- P_Al defect at the Σ9 (221)[1-10] symmetric tilt GB in CsCl-type RuAl, solute coverage of 3.75 nm⁻²: LAK + Landauer transport (remark: the same calculation in r2SCAN missed its lab check on pure metals' clean boundaries; may not be converged) specific resistance added to the clean boundary's 0.178 fΩ m², specific resistance 1.08 fΩ m², mean electron reflection probability 59.8 %, Landauer conductance per area 0.5541 ×10¹⁵ S/m²
- HF-mediated Sn–O bond scission in the SnO₂ model cluster Sn(OH)₃-OSn(OH)₃ in water, 1 further explicit water, etchant at 1 mol/L, a path on which the metal first binds the new group: ωB97M-V/C-PCM//B3LYP-D4 (remark: this method missed its lab check; includes the metal's uptake of water; the metal may hold too few waters; forms with a further bridge, which can be much lower, were left out) Gibbs energy of the reactant complex relative to the separated reactants (25 °C) -7.2 kJ/mol, Gibbs energy of the first transition state relative to the separated reactants (Sn-F forms and H transfer, 25 °C) -4.9 kJ/mol, Gibbs energy of the intermediate relative to the separated reactants (with the bond whole and a new group other than water on the metal, 25 °C) -69.9 kJ/mol, Gibbs energy of the second transition state relative to the separated reactants (Sn-O breaks, 25 °C) -5.2 kJ/mol, Gibbs energy of the product complex relative to the separated reactants (25 °C) -0.8 kJ/mol
- gas-phase abstraction Ru(cymene)(chd) + H → Ru(cyclo[C(CH(CH3)2)CHCHC(CH2)CHCH])(chd) + H2, chd: 1,3-cyclohexadiene, cymene: p-cymene: PBE0-D3(BJ)//ωB97X-D3(BJ) (remark: the same calculation in ωB97M-V missed its lab check on transition metals' reaction enthalpies) reaction enthalpy at 298 K -48.1 kJ/mol
- monoclinic ordered Ga₀.₁₂₅Al₀.₈₇₅N (Cm), Zn_Ga center, ordered alloy, elemental reference states for all atomic chemical potentials: r²SCAN with HSE06 band edges (remark: not checked against measurements) formation energy with Fermi level in mid gap 1.42 eV, most stable charge with Fermi level in mid gap -1 e
- gas-phase dissociation MgCl(OEt) → MgCl + OEt: ωB97M-V//ωB97X-D3(BJ) (remark: not checked against measurements; a structure keeps a stray imaginary mode) bond dissociation energy at 0 K 4.02 eV
- cubic RuTi (Pm-3m), Co_Ru center: optB86b-vdW on r²SCAN geometries magnetic moment of Co 0.61 μB
- gaseous RhBr(CO)⁺, doublet, cation of: bromo(carbonyl)rhodium: r²SCAN-D4//ωB97X-D3(BJ) (remark: an electronic state is unsure) electronic energy of the quartet relative to the doublet 0.52 eV
- initially bare amorphous InGaZnO₄ surface at an adsorbed HF coverage of 0.9 nm⁻², surface unit cell of 1.16 nm²: r²SCAN+rVV10 (remark: one patch of a glass that a learned potential made) mean Bader charge (added F bonded to 1 In and 1 Zn, with at least one of those over 0.6 Å above it) -0.79 e, mean F-In bond length (added F bonded to 1 In and 1 Zn, with at least one of those over 0.6 Å above it) 2.149 Å, mean F-Zn bond length (added F bonded to 1 In and 1 Zn, with at least one of those over 0.6 Å above it) 1.968 Å
- Nb on Pt's site in free-standing monolayer 1T-PtSe2: r²SCAN+rVV10 (remark: a lower bound, as the guest's own compounds aren't counted; not checked against measurements) formation energy when neutral (Pt-rich, with Nb from bcc Nb) -0.75 eV, formation energy when neutral (Se-rich, with Nb from bcc Nb) -1.81 eV
- gas-phase reaction between ZrCl₄ and SiCl₃ yielding ZrCl₃ and SiCl₄ by abstraction: ωB97M-V//ωB97X-D3(BJ) (remark: this method missed its lab check on activation energies) activation enthalpy at 298 K (from separated reactants, doublet path) 20.3 kJ/mol
- gaseous PCl2(NCO), name: dichloro(isocyanato)phosphine: binary-encounter-Bethe (BEB) theory on Hartree-Fock orbitals with an ωB97M-V threshold (remark: not checked against measurements) total electron-impact ionization cross section at 100 eV 12.3 Å², total electron-impact ionization cross section at 200 eV 9.88 Å², total electron-impact ionization cross section at 500 eV 5.86 Å², total electron-impact ionization cross section at 1000 eV 3.56 Å²
- clean monoclinic HfO₂(-111) slab, surface Hf atom (bonded to 7 O, and to F of the adsorbate; 1.5 Å below the adsorbate-free surface's top heavy atom) beside reacted F2 (split into 2 × F (on Hf)), coverage = 0.76/nm2: HSE06 ΔSCF on r²SCAN+rVV10 geometries (remark: its lab check passed, but had no case like this; its calibration, in a metal, may not carry over; other products may be lower; less sure for a transition metal in a compound) core-level Hf 4f7/2 binding energy (from the vacuum level of the adsorbate-free surface, calibrated to one measured line) 21.16 eV
- clean (10-10) surface of GaN, surface Ga atom (bonded to 3 N, and to O of the adsorbate; level with the adsorbate-free surface's top heavy atom) beside intact adsorbed EtOH, coverage = 1.01/nm2: r²SCAN ΔSCF on r²SCAN+rVV10 geometries (remark: its lab check passed, but had no case like this; at best metastable, as a reacted form is lower) core-level Ga 2p3/2 binding-energy shift (relative to the substrate's own line) 0.29 eV, initial-state part of the Ga 2p3/2 shift (relative to the substrate's own line) 0.03 eV, final-state (screening) part of the Ga 2p3/2 shift (relative to the substrate's own line) 0.26 eV
- gaseous SnBrI, name: bromoiodotin: binary-encounter-Bethe (BEB) theory on Hartree-Fock orbitals with an ωB97M-V threshold (remark: not checked against measurements) total electron-impact ionization cross section at 10 eV 0.201 Å², total electron-impact ionization cross section at 12 eV 1.47 Å², total electron-impact ionization cross section at 15 eV 4.25 Å², total electron-impact ionization cross section at 20 eV 7.86 Å², total electron-impact ionization cross section at 30 eV 11.7 Å², total electron-impact ionization cross section at 50 eV 13.6 Å²
- clean (100) surface of TiN, Si atom (bonded to H and 3 N, and to N of the surface) of intact adsorbed SiH(NMe2)3, coverage = 0.86/nm2: PBEsol ΔSCF on r²SCAN+rVV10 geometries (remark: not checked against measurements; the hole is probably overscreened in this small cell) core-level Si 2p3/2 binding-energy shift (relative to Si bonded to H and 3 N in gaseous SiH(NMe2)3, after adding the adsorbate-free surface's work function) -1.11 eV
- t-phase Hf₀.₅Zr₀.₅O₂ (space group P42/nmc) with 12.5 cation% Lu and 12.5 cation% Ta, fully relaxed Hf₁₂Zr₁₂Lu₄Ta₄O₆₄ supercell, one special quasi-random structure: LDA (remark: not checked against measurements) shortest edge of the pseudocubic cell 5.033 Å, middle edge of the pseudocubic cell 5.046 Å, longest edge of the pseudocubic cell 5.104 Å
- In₂O₃ with an amorphous structure, O atom (of a hydroxyl; neighbours In at 2.16 Å (which has 5 O), In at 2.33 Å (5 O), In at 2.34 Å (6 O); H at 0.967 Å; 0.97 Å from the defect) at interstitial H (charge +1; as a hydroxyl; nearest metals In at 2.7 Å, In at 2.7 Å, In at 2.7 Å, In at 2.8 Å and In at 2.9 Å): HSE06 ΔSCF on r²SCAN geometries (remark: a learned potential made the glass; without the cell's charged background, about 0.2 eV higher per unit of positive charge) core-level O 1s binding-energy shift (relative to its element's mean in the defect-free film) 1.49 eV
- tetragonal WSi₂ (I4/mmm), solute Na atoms, element-rich limits at μ_i = μ_i(pure element) or where a vacancy formation energy reaches zero, other compounds neglected: optB86b-vdW on r²SCAN geometries (remark: the same calculation in r2SCAN missed its lab check; may not be converged with the cell's size; this route is in doubt) equilibrium activation energy of diffusion by Si vacancies, from its most stable site (W-rich) 2.40 eV, equilibrium activation energy of diffusion by Si vacancies, from its most stable site (Si-rich) 3.01 eV
- the aqueous cleavage of the Ge-H bond of Ge(GeH3)3-H (a cluster model of germanium) by HF, 3 further explicit waters, etchant at 1 mol/L, direct path with no adduct: ωB97M-V/C-PCM//B3LYP-D4 (remark: this method missed its lab check) Gibbs energy of the reactant complex relative to the separated reactants (25 °C) 44.3 kJ/mol, Gibbs energy of the transition state relative to the separated reactants (Ge-F forms, Ge-H breaks and H transfer, 25 °C) 172.9 kJ/mol, Gibbs energy of the product complex relative to the separated reactants (25 °C) 41.2 kJ/mol
- Zr at the Σ9 (114)[1-10] symmetric tilt grain boundary in bcc Mo, substituting for Mo 1.9 Å from the boundary plane, one solute atom per 0.84 nm²: r2SCAN (remark: this method missed its lab check) segregation energy from a substitutional site in bulk Mo (negative if bound) -0.15 eV
- gas-phase reaction Si(OCH3)3(CH2CH2CH3) + HOSiH2OSiH2OH → Si(OCH3)2(CH2CH2CH3)(OSiH2OSiH2OH) + CH3OH, second reactant: a molecular model of a pair of neighbouring silanols; surface modeled: silica: PBE0-D3(BJ)//ωB97X-D3(BJ) (remark: not checked against measurements; a proton relay through the neighboring OH wasn't searched, and can be far lower) activation enthalpy at 298 K (from separated reactants, singlet path) 47.2 kJ/mol
- wurtzite AlN (P63mc), interstitial H, charge +1: PBEsol (remark: rough, as an atom is too loosely held to be harmonic) stretching force constant between H and N (the nearest N) 37.2 eV/Å², stretching force constant between H and Al (the nearest Al) 2.0 eV/Å², stretching force constant between H and Al (the 2nd to 4th nearest Al) 1.4 eV/Å²
- yttrium aluminum garnet (Y₃Al₅O₁₂), W_Y center: DD-RSH-CAM (remark: spin-orbit coupling matters here, and is left out; less sure for a partly filled d or f shell; the host's gap may be too wide) transition level above valence band (+3/+2) 2.33 eV, transition level below conduction band (+3/+2) 5.76 eV, transition level above valence band (+2/+1) 3.87 eV, transition level below conduction band (+2/+1) 4.22 eV, transition level above valence band (+1/0) 5.82 eV, transition level below conduction band (+1/0) 2.27 eV
- gaseous dichlorobis(cyclopentadienyl)hafnium (HfCp2Cl2), C atom (bonded to H, 2 C and Hf; one of 10 alike), isolated molecular species: RPBE ΔSCF on r²SCAN+rVV10 geometries (remark: its lab check passed, but lacked some of these elements) core-level C 1s binding energy (from the vacuum level, calibrated to one measured line) 290.43 eV, core-level C 1s binding-energy shift (relative to C bonded to 4 H in gaseous CH4) -0.41 eV